1. monoclinic Ag<sub>3</sub>ScAl<sub>2</sub>O<sub>6</sub> (C2/m, #12): r2SCAN meta-GGA volume 12 Å³ per atom
2. La2Y2Zn3Ga (R3m): GGA-PBEsol volume 24 Å³ per atom
3. hexagonal Sc<sub>8</sub>Te (P-62m, #189): PET-OMat-S (machine-learned potential) volume 24 Å³ per atom
4. rhombohedral BaMgAu<sub>2</sub> (R-3m, #166): GGA-PBEsol volume 26 Å³ per atom